DFT results

HSE06 + one-dimensional multiphonon theory run on ordered Hf0.5Zr0.5O2 [Pc], H interstitial defect neighboring an O vacancy defect, at an O site coordinated by 2 Hf and 1 Zr (mean distance 2.11 Å), magnetic moment 0 μB in charge state +3 and 1 μB in charge state +2 (remark: one charge is never the lowest (negative U); the pair isn't bound at some charges; from an extrapolated curve; near or past the s-wave limit, so it only shows fast capture; such values missed their lab check badly, and real capture can be far faster) finished: electron capture cross section by direct multiphonon emission at 300 K for the defect in charge state +3 = 1.6e-14 cm², electron capture cross section by direct multiphonon emission at 150 K for the defect in charge state +3 = 1.3e-14 cm², electron capture cross section by direct multiphonon emission at 450 K for the defect in charge state +3 = 2.2e-14 cm², electron capture coefficient Cn at 300 K by direct multiphonon capture, initial charge state +3 = 1.4e-07 cm³/s, Eσ for electron capture near 300 K, initial charge state q = +3 = 0.02 eV
r²SCAN run on SiC [P63mc], substitutional C on the Si site at the Si-core 90° Shockley partial in the basal plane, 4H polytype, Burgers vector 1/3⟨1-100⟩, line along ⟨11-20⟩, glide plane (0001), core structure: glide set, with the double-period reconstruction, one defect per 12.3 Å of line (remark: this method missed its lab check in Si) finished: Eb to the dislocation (q = 0, Eb > 0 attractive) = 1.44 eV
rev-vdW-DF2 run on adlayer of atomic Ni on Ni/Si-terminated NiSi(010) (axes b < a < c), supercell area of 1.16 nm² (remark: not checked against measurements; the surface itself rearranges; at best metastable in rev-vdW-DF2; may be far too high, as forms that rebuild the surface were set aside) finished: average formation energy per adsorbate with respect to solid Ni, 23.4 adsorbates/nm² = 0.04 eV
HSE06 on r2SCAN geometries run on In-Ga-Zn oxide (amorphous, 1:1:4 metal atomic ratio), O atom (bonded to 1 Ga and 2 Zn; 3.42 Å from the defect) at an O vacancy (charge +2; the missing O was bonded to 1 In, 1 Ga and 2 Zn; nearest metals Zn at 2.1 Å, Zn at 2.3 Å, Ga at 2.3 Å, In at 2.6 Å and Ga at 2.9 Å) (remark: such values missed their lab check; a learned potential made the glass) finished: ¹⁷O NMR quadrupolar coupling parameter C_Q = 4.83 MHz